DFT results

Formula; System; Method; Remark; ¹⁷O quadrupole coupling constant (C_Q) [MHz]; Asymmetry parameter of the nuclear quadrupole interaction
amorphous InGaZnO4 generated with a cooling rate of 3 K/ps; "O atom (bonded to 1 In and 3 Ga; 3.02 Å from the defect) at an O vacancy (charge +2; the missing O was bonded to 3 In and 1 Zn; nearest metals In at 2.2 Å, In at 2.3 Å, In at 2.6 Å, Zn at 2.7 Å and Ga at 3.1 Å)"; DFT (r2SCAN); "such values missed their lab check; a learned potential made the glass"; 2.84; 0.50